{"compound": "rhombohedral Ca6ScCr(BO3)6", "space_group": "R-3, #148", "method": "hybrid DFT (HSE06)", "remark": "the magnetic order is undecided", "magnetization M [Bohr magnetons per atom]": 0.09}